Simulation summary

At the r2SCAN+D3(BJ) level, orthorhombic silver gold fluoride (AgAuF4) (Pmmn) (2/2 superlattice) shows an average distance from Ag to its 4 nearest neighbors of 2.134 Å.